Calculated properties

monoclinic CoCs2Br4 (P21/m) by r2SCAN+U+rVV10 -> hole mass along the b-axis 2.6 mₑ, hole effective mass mh* at 11° from [100] 12 mₑ, hole eff. mass (11° from ab-plane normal) 19 mₑ
tetragonal MnV4Si3 (I4/mcm) by DFT-r2SCAN -> Bader partial charge averaged over V sites 0.82 e, Bader partial charge averaged over Mn sites 0.15 e, Bader partial charge averaged over Si sites -1.14 e
trigonal Ti2CF2 (P-3m1) by r2SCAN+rVV10 -> stiffness coefficient c11 289 GPa, stiffness coefficient c12 106 GPa, stiffness coefficient c13 31.9 GPa, stiffness coefficient c33 72.0 GPa, stiffness coefficient c44 31.6 GPa, stiffness coefficient c14 1.0 GPa
monoclinic BiNaRb2Cl6 (P21/c) by r2SCAN+rVV10 -> E_form -1.9 eV per atom
K2AgSn3S8 (R3m) by r2SCAN+rVV10 -> DOS at EF 0.14 per eV per atom
tetragonal IrNiYGe2 (I-4m2), 193Ir Mössbauer effect by DFT-r2SCAN -> Ir Mössbauer shift δ (w.r.t. Ir metal) -0.19 mm/s
monoclinic Tc2ZnSr6O12 (C2/m) by DFT-r2SCAN -> E_form -2.6 eV per atom
monoclinic ErDyLi2S4 (P2/m) by r2SCAN shifted to the HSE06 gap (remark: 4f levels left out) -> optical absorption edge at 1 μm⁻¹ (direct transitions only) 3.89 eV, computed optical absorption onset relative to Eg 1.01 eV, optical absorption edge at 10 μm⁻¹ (direct transitions only) 3.95 eV, α_direct at λ = 589 nm 0.00 per μm, ideal solar conversion efficiency of a 0.5 micron thick PV cell without phonon-assisted absorption 0.2 %
triclinic C20H18N4NiO6 (P-1) by r2SCAN+rVV10 -> site-projected magnetic moment of Ni 1.68 μB
Ba2DyAg5S6 (C2/m) by DFT-r2SCAN -> electron effective mass along [010] 0.33 mₑ, effective electron mass at 14° to the [10−1] direction 0.57 mₑ, electron effective mass me* at 22° from the (001) normal 1.6 mₑ
orthorhombic Nb5Ti5Ge6 (Amm2) by DFT-r2SCAN -> DOS at EF 0.68 per eV per atom
ZrTiAgAu (P4mm) by DFT-r2SCAN -> shear modulus G 55.0 GPa, modulus of elasticity in tension 144 GPa, Poisson ratio (ν) 0.31, mass per unit volume 9.94 g cm⁻³, bulk modulus B 125 GPa, universal elastic anisotropy index 0.99
Sr2Cu3O2Se2 (I4/mmm) by DFT-r2SCAN -> magnetization M 0.0 μ_B/atom
Y2Co2NiB6 (Cmmm) by DFT-r2SCAN -> per-atom electron population of the occupied Y(4d) states 2.0, mean energy of the filled yttrium 4d states measured from the Fermi level -3.50 eV, per-atom electron population of the occupied Co(3d) states 7.8, mean energy of the filled cobalt 3d states measured from the Fermi level -1.81 eV, per-atom electron population of the occupied Ni(3d) states 8.7, mean energy of the filled nickel 3d states measured from the Fermi level -2.35 eV
Mg2RhAu3 (Pm) by DFT-r2SCAN -> average Bader volume of Mg 5.6 Å^3, average Bader volume of Rh 20.6 Å^3, average Bader volume of Au 22.8 Å^3
hexagonal AuPtSr2P2 (P-6m2) by DFT-r2SCAN -> interband part of Im ε(ω) at a photon energy of 3 eV 6.0, interband part of Im ε(ω) at a photon energy of 5 eV 6.9